With LDA (VWN), we obtain for RuTeF (P3m1, No. 156) a density of states within about 0.2 eV of the Fermi energy of 0.872 states/eV per atom, a ⟨vF⟩ of 1.653 10⁵ m/s, a near-EF spin polarization of -67.08 % and a maximum local spin moment of 0.802 μB.

With DFT-PBEsol, we obtain for TlCs4Cl5 (I4, No. 79) a mean atomic volume of 39 Å3/atom.

Experimentally, SbSBr (Pnma) at ambient pressure has a density of 4.94 g/cm³ (298 K, X-ray). Calculations on antimony sulfobromide (SbSBr) (C2/m, No. 12) (under an applied pressure of 8 GPa) with HSE06+D3 yield a unit cell dimension a of 11.04 angstrom, a cell length b of 3.779 angstrom, a length of lattice vector c of 7.797 angstrom, a crystal density of 5.843 g/cc, an average nearest-neighbour interatomic distance of 2.621 angstrom and a shortest S–neighbor distance in the first coordination shell of 2.469 angstrom.

Calculations on Ga3In2Sb2As3 (Imm2, No. 44) with DFT-PBEsol yield a Voigt–Reuss–Hill shear modulus of 29.10 GPa, an aggregate Young's modulus Y (VRH) of 74.27 GPa, a Poisson's ratio (Hill) of 0.276, a theoretical Vickers hardness (Hv, empirical model) of 4.394 GPa, a polycrystalline longitudinal elastic wave velocity vl of 4.119 km/s and a shear sound speed (polycrystalline) of 2.290 km/s.

With DFT-PBEsol, we obtain for Al2RhNi (R3m, No. 160) a density of states within about 0.2 eV of the Fermi energy of 0.614 states/eV per atom, a ⟨vF⟩ of 3.911 10⁵ m/s, a Voigt–Reuss–Hill shear modulus of 72.66 GPa, an aggregate Young's modulus Y (VRH) of 187.9 GPa, an elastic constant C11 of 238.8 GPa and an elastic constant C12 of 102.8 GPa.

With HISS, we obtain for ZnAg2SiSTe3 (Cm, No. 8) an average electron effective mass of 0.17 m₀.

With r2SCAN+D3(BJ), we obtain for Hf2Te2SeS7 (P1) a crystal density of 5.272 g/cc, an average nearest-neighbour interatomic distance of 2.564 angstrom, a unit cell dimension a of 6.984 angstrom, a cell length b of 7.038 angstrom, a length of lattice vector c of 7.427 angstrom and a mean separation ⟨d⟩ between selenium and its 3 closest neighbors of 2.736 angstrom.

With DFT-HSE06, we obtain for Ca4N2BrI (R-3m, No. 166) an average electron effective mass of 0.54 m₀.

With DFT-HSE06, we obtain for CrPt4 (I4/m) (remark: not the ground state) a density of states within about 0.2 eV of the Fermi energy of 0.577 states/eV per atom, a near-EF spin polarization of 30.47 % and a maximum local spin moment of 3.572 μB.

Calculations on HfSi2C3 (Imm2, No. 44) with mBEEF yield a mean atomic volume of 12 Å3/atom.

Calculations on HfNbN2 (P-3m1) with DFT-r2SCAN yield a formation energy of -1.6 eV/atom.

With DFT-HSE06, we obtain for Sr2PbO4-type cadmium stannate a maximum distance from Cd to its first-shell neighbors of 2.463 angstrom.

With DFT-r2SCAN, we obtain for rock-salt indium phosphide (Fm-3m, No. 225) ((110) plane strained biaxially by -0.5%) a density of states within about 0.2 eV of the Fermi energy of 0.500 states/eV per atom, a ⟨vF⟩ of 7.065 10⁵ m/s, an energy relative to the unstrained structure of 0.530 meV atom⁻¹ and a mean in-plane normal stress in the tension-positive convention of -0.811 GPa.

Calculations on CdNaRbTe2 (I-4m2, No. 119) with DFT-r2SCAN yield a hole eff. mass (directional harmonic avg.) of 0.491 m₀.

Calculations on Al3Ag2La (P6/mmm, No. 191) (at the lattice parameters of LaPd2Al3) with MS-PBEl yield a density of states within about 0.2 eV of the Fermi energy of 0.263 states/eV per atom.

Calculations on NbCo2Si2 (I4/mmm, No. 139) ((100) plane strained biaxially by +2.4%) with DFT (LDA) yield a mean atomic volume of 13 Å3/atom.

Calculations on Mg3S2Se (R3m, No. 160) with SevenNet-0 (machine-learned potential) yield a lowest optical phonon frequency at Γ (imaginary shown as negative) of 62.21 cm^-1.

Calculations on AuPtPd2 (P4/mmm, No. 123) (at the lattice parameters of Pd2CoAu) with MN15-L yield a density of states within about 0.2 eV of the Fermi energy of 1.264 states/eV per atom and a ⟨vF⟩ of 3.111 10⁵ m/s.

Calculations on Cd3Mg2S4Se (R3m, No. 160) with DFT-PBEsol yield a calculated bandgap energy of 1.1 eV.

Calculations on TiNbMoCu5 (P4/mmm) with HSEsol yield a density of states within about 0.2 eV of the Fermi energy of 0.552 states/eV per atom.

Calculations on AsSb3Se4Te2 (Pm, No. 6) with HSE06+D3(BJ) yield a calculated min. direct gap of 0.483 eV and a hole eff. mass (directional harmonic avg.) of 0.176 m₀.

With GW (G0W0 from PBE), we obtain for Sn2HfS5Se (Cm, No. 8) (-1.5% axial strain in the [001] direction) a calculated min. direct gap of 1.625 eV.

Calculations on AcRbS2 (P63/mmc, No. 194) with DFT (LDA) yield a calculated bandgap energy of 2.7 eV.

Calculations on SnGe2Pb5 (R3m, No. 160) with DFT-PBEsol yield a formation energy of 0.3 eV/atom.

With DFT-PBEsol, we obtain for AgTlTe (P-6m2, No. 187) a lowest optical phonon frequency at Γ (imaginary shown as negative) of 19.64 cm^-1.

With MS-B86bl, we obtain for AgZnY6 (I4/mmm, No. 139) a formation energy of -0.2 eV/atom.

In experiments on unstrained AlP (zincblende, F-43m), the static permittivity is 9.8 (298 K). With r2SCAN+D3(BJ)-ATM, we obtain for aluminum phosphide (AlP) (P42/mnm, No. 136) ((100) plane strained biaxially by +1.5%) a low-frequency dielectric constant of 9.

With DFT-r2SCAN, we obtain for In3BAsSb3 (R3m, No. 160) a density of states within about 0.2 eV of the Fermi energy of 0.069 states/eV per atom.

Calculations on AuAg3Pd4Sc4 (Imm2, No. 44) with DFT-PBEsol yield a formation energy of -0.7 eV/atom.

With vdW-DF, we obtain for MgZrAu2 (P63/mmc) (remark: doubtful: it includes the strain energy of another functional's geometry) a formation energy of -0.5 eV/atom.

Calculations on Mg4CsAs3 (P4/mmm, No. 123) with PBEsol+D3(BJ) (remark: doubtful) yield a low-frequency dielectric constant of 13.

Calculations on WZr2Si6 (C222, No. 21) with PET-OMat-S (machine-learned potential) yield a lowest optical phonon frequency at Γ (imaginary shown as negative) of 124.4 cm^-1.